Calculated properties

[DFT-PBEsol] Hf6Sb2As (P-62m), (10-10) surface, 6.5 Å film: theoretical band gap = 0.00 eV
[DFT-HSE06] monoclinic Sn3PtS7Se (Cm), Sb-on-S substitution (Sb_S) (site 4 of 5), substituted fraction x = 1/14: theoretical widest gap near the Fermi level = 0.514 eV, theoretical gap between filled and empty levels = 0.000 eV
[r²SCAN+rVV10] (001) orthorhombic PbSnSe2 surface (Cmmm), 15.1 Å thin film: electron affinity = 3.70 eV
[PBEsol+D3(BJ)] Sn2S3Se (P3m1): theoretical widest gap near the Fermi level = 0.631 eV, theoretical gap between filled and empty levels = 0.631 eV
[MS1] PdZn7 (Fm-3m), Li substituting for Pd, 1 in 4: density of states within about 0.4 eV of the Fermi level = 0.276 states/eV per atom
[PET-OMAD-S (machine-learned potential)] Al6Ge5 (R-3c), Ag substituting for Ge (6-fold site), 1 in 20: substitution energy = 0.84 eV
[DFT-r2SCAN] Sc2TiRu3Si3 (Cm), As substituting for Si (next to 3 Ru, 4 Sc and 2 Ti), 1 in 9: substitution energy = -0.43 eV
[r²SCAN+rVV10] tetragonal MgAu5As (P4/mmm), Ni-on-Au substitution (Ni_Au) (10-fold site), substituted fraction x = 1/20 (remark: doubtful: it includes the strain energy of another functional's geometry): substitution energy = 0.06 eV
[DFT-HSE06] CsSnFBr2 (P-1), neutral Cs vacancy, 30-atom cell, from the pure elements: formation energy = 4.14 eV
[DFT-r2SCAN] (110) monoclinic Sc8FeCu2 surface (C2/m), 4.5 Å thin film: theoretical band gap = 0.00 eV
[HISS+SOC] HfZrS4 (C2/c), sheet, 2 layers: theoretical band gap = 2.32 eV
[DFT-r2SCAN] La2Pd3Zn4Al (P-4m2): density of states within about 0.4 eV of the Fermi level = 0.529 states/eV per atom
[r²SCAN+rVV10] (100) tetragonal ScNiAlN surface (P4/nmm), 9.9 Å thin film: density of states within about 0.2 eV of the Fermi level = 0.489 states/eV per atom
[DFT-HSE06] SrBiO2Cl (P21/m), neutral Cl vacancy, 30-atom cell: mean outward shift of the defect site's first shell of neighbours = -0.004 Å, largest shift of a host atom = 0.086 Å
[BEEF-vdW] monoclinic ZrPt6Zn5 (C2/m): density of states within about 0.4 eV of the Fermi level = 0.263 states/eV per atom
[DFT-PBEsol] (100) tetragonal YNiP2 surface (I-4m2), 5.7 Å thin film: surface energy = 1.78 J/m²
[DFT-r2SCAN] SrIrIn2 (Cmcm): density of states within about 0.4 eV of the Fermi level = 0.474 states/eV per atom
[EAM (force field)] (001) orthorhombic Ta6WMo5 surface (Immm), 20.3 Å thin film: surface energy = 2.11 J/m²
[DFT (LDA)] (10-11) rhombohedral V2S3 surface (R-3c), 9.3 Å thin film (remark: doubtful: it includes the strain energy of another functional's geometry): surface energy = 1.47 J/m²
[r²SCAN+rVV10] (11-20) hexagonal HfAuIn surface (P-6m2), 9.3 Å thin film: surface energy = 1.52 J/m²
[DFT-PBEsol] tetragonal Cu2O (P43212): formation energy = -0.23 eV per atom [expt.: Cu2O (cuprite, Pn-3m): formation enthalpy = -170 kJ/mol, or -0.587 eV/atom]
[optB86b-vdW] PbCdSn2Se4 (Pm), Sb substituting for Sn (site 2 of 2), 1 in 8: theoretical gap between filled and empty levels = 0.000 eV
[DFT-PBEsol] (001) beta-PbO2 surface (P42/mnm), 3.4 Å thin film: electron affinity = 6.71 eV
[HSE03] rhombohedral Ru2CoNi2Al3 (R3m), neutral antisite Ni on the Co sublattice (Ni_Co), 32-atom supercell: density of states within about 0.4 eV of the Fermi level = 0.273 states/eV per atom, spin polarisation near the Fermi level = -13.75 %, net spin moment of the cell = 12.27 μB, largest spin moment on one atom = 2.351 μB
[DFT-HSE06] orthorhombic ordered CdSe0.5S0.5 (Cmmm): theoretical band gap = 1.92 eV
[DFT (LDA)] (11-20) trigonal Ir3Si2 surface (P-3m1), 7.9 Å thin film (remark: doubtful: it includes the strain energy of another functional's geometry): surface energy = 2.77 J/m²
[DFT-HSE06] LaAgCu (C2/m), (001) surface, 11.5 Å film: work function = 3.63 eV
[DFT-PBEsol] hexagonal Pd3Ga (P63/mmc): bulk modulus = 188 GPa
[PET-OMat-S (machine-learned potential)] rhombohedral Cd3Hg2STe4 (R3m) (remark: without LO-TO splitting): highest zone-center phonon frequency = 227 cm⁻¹
[DFT-HSE06] cubic CaSiO3 perovskite: lattice constant a = 3.567 Å
[PET-OMat-S (machine-learned potential)] tetragonal HfZr2NbN4 (P4/mmm): formation energy = -1.60 eV per atom
[EAM (force field)] (110) tetragonal WCo2Al surface (P4/mmm), 7.6 Å thin film: surface energy = 1.95 J/m²